Formula & Space group & Functional & Remark & Result \\
\hline
Sn$_{3}$Ga$_{2}$In & Pn$\bar{3}$m & DFT (r2SCAN) & elastically unstable & elastic constant (C11) 58.6 GPa; elastic constant (C12) 42.0 GPa; elastic constant (C44) -10.0 GPa \\
GaZnTi$_{2}$ & P4/mmm & DFT (r2SCAN) & - & elastic constant (C11) 227 GPa; elastic constant (C12) 46.2 GPa; elastic constant (C13) 85.7 GPa; elastic constant (C33) 169 GPa; elastic constant (C44) 104 GPa; elastic constant (C66) 38.3 GPa \\
TiFrBr$_{3}$ & C2/m & r2SCAN+U+rVV10 & - & elastic constant (C46) 0.0 GPa \\
AlIn$_{2}$Y$_{2}$ & C2/m & DFT (r2SCAN) & - & elastic constant (C11) 129 GPa; elastic constant (C12) 47.3 GPa; elastic constant (C13) 24.5 GPa; elastic constant (C22) 106 GPa; elastic constant (C23) 62.0 GPa; elastic constant (C33) 107 GPa \\
C$_{6}$H$_{6}$CuN$_{8}$O$_{4}$ & P2$_{1}$/c & r2SCAN+rVV10 & - & elastic constant (C46) 0.1 GPa \\
Ga$_{2}$Ca$_{3}$ & Immm & DFT (r2SCAN) & - & elastic constant (C44) 14.5 GPa; elastic constant (C55) 38.1 GPa; elastic constant (C66) 23.8 GPa \\
Pt$_{2}$Ca$_{3}$P$_{4}$ & C2/m & DFT (r2SCAN) & - & elastic constant (C11) 138 GPa; elastic constant (C12) 59.2 GPa; elastic constant (C13) 65.5 GPa; elastic constant (C22) 208 GPa; elastic constant (C23) 67.6 GPa; elastic constant (C33) 159 GPa \\
BiSn$_{2}$ & Fmmm & r2SCAN+rVV10 & elastically unstable & elastic constant (C11) 128 GPa; elastic constant (C12) 10.6 GPa; elastic constant (C13) 9.6 GPa; elastic constant (C22) 101 GPa; elastic constant (C23) 50.5 GPa; elastic constant (C33) 103 GPa \\
AcCuOS & P4/nmm & DFT (r2SCAN) & - & elastic constant (C11) 161 GPa; elastic constant (C12) 49.6 GPa; elastic constant (C13) 60.5 GPa; elastic constant (C33) 109 GPa; elastic constant (C44) 37.8 GPa; elastic constant (C66) 41.1 GPa \\
Sc3RhSi3 & Pnma & DFT (r2SCAN) & - & elastic constant (C44) 89.4 GPa; elastic constant (C55) 90.5 GPa; elastic constant (C66) 87.5 GPa \\
C$_{2}$H$_{4}$LiO$_{5}$P & P2$_{1}$/c & r2SCAN+rVV10 & - & elastic constant (C46) 0.0 GPa \\
TiMgSiO$_{5}$ & P1 & DFT (r2SCAN) & - & elastic constant (C44) 84.5 GPa; elastic constant (C55) 89.7 GPa; elastic constant (C66) 71.7 GPa; elastic constant (C14) 25.4 GPa; elastic constant (C15) 38.6 GPa; elastic constant (C16) -39.8 GPa \\
La$_{4}$CNF$_{2}$ & P2/m & DFT (r2SCAN) & - & elastic constant (C46) 14.7 GPa \\
Fe$_{3}$TeO$_{8}$ & P2 & r2SCAN+U & - & elastic constant (C44) 64.9 GPa; elastic constant (C55) 107 GPa; elastic constant (C66) 74.7 GPa; elastic constant (C15) 6.6 GPa; elastic constant (C25) 1.5 GPa; elastic constant (C35) 7.2 GPa \\
Cu$_{3}$CaSe$_{3}$ & R$\bar{3}$ & DFT (r2SCAN) & - & elastic constant (C15) -7.0 GPa \\
Ga$_{2}$Ti$_{3}$O & P4$_{1}$32 & DFT (r2SCAN) & - & elastic constant (C11) 315 GPa; elastic constant (C12) 88.6 GPa; elastic constant (C44) 101 GPa \\